Computed values

## bare Ru(0001), reaction SiH2(NEt2)2 → C8H21N2Si* + H* (by C-H scission; SiH2(NEt2)2 = bis(diethylamino)silane) at a full inhibitor layer of butanethiol (bound by BuSH → C4H9S* + ½ H2; 5.7 per nm²), 1.57 nm² cell
r2SCAN+rVV10 results
remark: not checked against measurements; a higher saddle may lie on the way; an unconfirmed saddle; the inhibitors move aside, over an unknown barrier
energy of the transition state with respect to the separated reactants: 2.25 eV
reaction barrier from the adsorbed state: 2.86 eV
increase in TS energy caused by the inhibitor, relative to the uninhibited surface, each at its best site: 5.92 eV

## bare Cu(111), reaction Ru(PhEt)(Et-chd) → Ru(Et-chd)* + PhEt* (Ru(PhEt)(Et-chd) = (1-ethyl-1,4-cyclohexadiene)(ethylbenzene)ruthenium) at a full inhibitor layer of acetylacetone (enol) (bound by Hacac → C5H7O2* + ½ H2; 2.7 per nm²), less one molecule per cell,, 1.48 nm² cell
r2SCAN+rVV10 results
remark: not checked against measurements; from a constrained structure, not a true saddle; the inhibitors move aside, over an unknown barrier
energy of the transition state with respect to the separated reactants: -0.80 eV
reaction barrier from the adsorbed state: 0.40 eV
increase in TS energy caused by the inhibitor, relative to the uninhibited surface, each at its best site: -0.35 eV

## native-oxide model for ruthenium consisting of a disordered RuO2 layer on Ru(0001) with 3.8 OH per square nanometre, reaction Ru(chd)(CO)3 → C9H7O3Ru* + H* (by C-H scission; Ru(chd)(CO)3 = tricarbonyl(1,3-cyclohexadiene)ruthenium), 1.57 nm² cell
r2SCAN+rVV10 results
remark: this method missed its lab check on barriers; one patch of a glass that a learned potential made
energy of the transition state with respect to the separated reactants: 0.07 eV

## bare W(110), reaction Hf(NMe2)4 → Hf(NMe2)3* + NMe2* (Hf(NMe2)4 = tetrakis(dimethylamido)hafnium) at a full inhibitor layer of phenylphosphonic acid (bound by PhPO3H2 → PC6H6O3* + ½ H2; 2.0 per nm²), 1.48 nm² cell
optB88-vdW//r2SCAN+rVV10 results
remark: not checked against measurements; from a constrained structure, not a true saddle
energy of the transition state with respect to the separated reactants: 1.41 eV
reaction barrier from the adsorbed state: 2.53 eV
increase in TS energy caused by the inhibitor, relative to the uninhibited surface, each at its best site: 4.37 eV